DFT results

Formula  Symmetry  Case  Functional  Remark  V/N [A^3/atom]
NbTa3Zr2N2  P4mm, no. 99  -  r²SCAN  -  15.4
MnSr2O3  C2/c, no. 15  (001) in-plane biaxial strain of +1%  PET-OMat-S (machine-learned potential)  not the ground state  16.7